{"formula": "bare amorphous HfO2 surface", "case": "reaction Hf(hfac)3* + Hhfac(g) → Hf(hfac)4* + H* (on O) at a top Hf atom (originally bonded to 5 O), 1.19 nm² slab cell", "xc": "ωB97M-V//r2SCAN+rVV10", "remark": "not checked against measurements; a state may be metastable; crowded by its periodic images; one patch of a glass that a learned potential made", "ΔE_uptake of the ligand [eV]": -1.08}
{"formula": "amorphous Al2O3 surface with an F coverage of 7.2 nm⁻²", "case": "reaction Al(Me2amd)* + F* + H(Me2amd)(g) → Al(Me2amd)2* + HF(g) (Me2amd = N,N'-dimethylacetamidinate) at a top Al atom (originally bonded to 2 O and 2 F), 1.11 nm² slab cell", "xc": "ωB97M-V//r2SCAN+rVV10", "remark": "not checked against measurements; crowded by its periodic images; one patch of a glass that a learned potential made; the surface is metastable, as it has a lower form", "ΔE_uptake of the ligand [eV]": 0.48}
{"formula": "AlF3 in the amorphous phase", "case": "reaction Al* + F* + Al(CH3)3(g) → Al(CH3)* + AlF(CH3)2(g) at a top Al atom (originally bonded to 5 F), 1.39 nm² slab cell", "xc": "ωB97M-V//r2SCAN+rVV10", "remark": "not checked against measurements; one site of one small amorphous model", "ΔE_uptake of the ligand [eV]": -0.26}
{"formula": "(100) facet of HfF4", "case": "reaction Hf(C2H5)3* + F* + C2H6(g) → Hf(C2H5)4* + HF(g) at a top Hf atom (originally bonded to 6 F), 1.52 nm² slab cell", "xc": "rev-vdW-DF2//r2SCAN+rVV10", "remark": "not checked against measurements", "ΔE_uptake of the ligand [eV]": 3.84}